Task: estimate the MS-PBEl result for the (010) facet of Pt3Fe2 [Fdd2, No. 43] (12.9 Å film) (remark: doubtful: the cells may differ in a second way, such as a distortion that only some of them made, so their differences needn't come from the stated change).
Answer: DOS within ~0.2 eV of E_F 0.792 states/eV per atom, spin polarisation near the Fermi level -48.35 % and largest local magnetic moment (spin contribution) 3.261 Bohr magnetons

Q: What does r2SCAN give for a neutral vacant C site (site 3 of 3) in NbTaCN [P3m1, No. 156] (48-atom cell)?
A: The average outward movement of the atoms coordinating the defect site is 0.023 Å and the maximum host-atom displacement is 0.076 Å.

Q: What does BEEF-vdW give for a sheet of NiSe [P-3m1, No. 164] (2 layers)?
A: The cleavage energy is 0.24 J m-2.

Task: estimate the M08-SO result for Cd8SeTe7 [Pmm2, No. 25] (remark: doubtful).
Answer: index of refraction at 589 nm 2.567, index of refraction at 193 nm 2.814 and absorption index k at 193 nm 2.683

Q: What does optPBE-vdW give for a (101) film of Fe8N (about 8 Å thick)?
A: The DOS within ~0.2 eV of E_F is 0.943 states/eV per atom, the spin polarisation near the Fermi level is -23.35 % and the largest local magnetic moment (spin contribution) is 2.782 Bohr magnetons.

Task: estimate the rVV10 result for a neutral Te-on-Mo antisite (3-fold site) in Mo3VS4Te4 [Imm2] (24-atom cell).
Answer: average outward movement of the atoms coordinating the defect site 0.220 Å and maximum host-atom displacement 0.449 Å

Q: What does MACE-MPA-0 (machine-learned potential) give for the (110) facet of Cu4RuY5 [P4/mmm, No. 123] (4.8 Å film)?
A: The E_surf is 0.92 J m-2.

Q: What does BEEF-vdW give for Ti incorporated on the Co sublattice in GaCoMn2 [F-43m, No. 216] (25% Ti) (remark: doubtful)?
A: The DOS within ~0.4 eV of E_F is 0.913 states/eV per atom, the spin polarisation near the Fermi level is -22.43 %, the total magnetic moment per cell is 26.48 Bohr magnetons and the largest local magnetic moment (spin contribution) is 3.224 Bohr magnetons.